Computed values

tetragonal RhPdAs (P4/nmm, No. 129) by PET-MAD-S 1.6 (machine-learned potential) => elastic stiffness c44 14.03 GPa, VRH Poisson's ratio 0.404, polycrystalline P-wave velocity 4.447 km s⁻¹, polycrystalline transverse sound velocity 1.785 km s⁻¹, elastic Debye temperature θ_D 241.1 K
hexagonal BaSi2 (P6/mmm, No. 191), -1% uniaxial strain along [11-20] by HSE06 => D(E) averaged from about 0.2 eV below to about 0.2 eV above E_F 0.493 states/eV per atom, mean Fermi velocity ⟨v_F⟩ 7.041 10⁵ m/s, E(ε) − E(0) -0.050 meV per atom, axial stress under uniaxial loading (tensile positive) -0.267 GPa